Calculated properties

When the silicon vacancy in zincblende SiC (3C polytype, charge -1, spin 3/2, about Td symmetry, nucleus: Si with 4 C at 1.83 to 1.91 Å, 1.83 Å from the atom with the most spin, mean of 12 alike) is calculated with DD-PBE0 on HSE06 geometries (remark: the isotropic part lacks core polarization), the isotropic ²⁹Si hyperfine coupling a is 7.91 MHz and the axial ²⁹Si hyperfine coupling b (A∥ = a + 2b) is -0.20 MHz.

We ran DD-PBE0 on HSE06 geometries on a lattice vacancy in diamond cubic Si (charge +1, spin 1/2, about D2d symmetry, nucleus: Si with 3 Si at 2.34 to 2.40 Å, with the most spin, mean of 4 alike) (remark: the ground state is unsure; may not be the lowest state of this charge; not fully relaxed; not the lowest state that a search found; the isotropic part lacks core polarization) and found that its isotropic ²⁹Si hyperfine coupling a is -102 MHz and its axial ²⁹Si hyperfine coupling b (A∥ = a + 2b) is -15.6 MHz.

We ran DD-PBE0 on HSE06 geometries on gallium replacing silicon in beta-Si$_{3}$N$_{4}$ [P6$_{3}$/m, hexagonal] (charge 0, spin 1/2, about Cs symmetry, nucleus: Si with 4 N at 1.72 to 1.74 Å, 4.22 Å from the atom with the most spin, mean of 2 alike) (remark: the isotropic part lacks core polarization) and found that its isotropic ²⁹Si hyperfine coupling a is 1.33 MHz and its axial ²⁹Si hyperfine coupling b (A∥ = a + 2b) is -0.18 MHz.

We ran DD-PBE0 on HSE06 geometries on the hydrogen–hydrogen complex ($\mathrm{H_{i}}$–$\mathrm{H_{i}}$) in low quartz (SiO$_{2}$) (charge -1, spin 1/2, about C2 symmetry, nucleus: Si with 2 H at 1.63 Å and 4 O at 1.68 to 1.73 Å, 1.63 Å from the atom with the most spin) (remark: this charge is never the stable one; the isotropic part lacks core polarization) and found that its isotropic ²⁹Si hyperfine coupling a is 71.2 MHz and its axial ²⁹Si hyperfine coupling b (A∥ = a + 2b) is -12.7 MHz.

We ran HSE on B on Ge's site next to interstitial H in zinc-blende SiGe [F-43m] (an ordered alloy, charge -1, spin 1/2, about C3v symmetry, nucleus: Si with 4 Ge at 2.40 Å, 8.09 Å from the atom with the most spin, mean of 3 alike) (remark: this charge is never the stable one; probably depends on the cell's size; the isotropic part lacks core polarization) and found that its isotropic ²⁹Si hyperfine coupling a is -19.5 MHz and its axial ²⁹Si hyperfine coupling b (A∥ = a + 2b) is -0.69 MHz.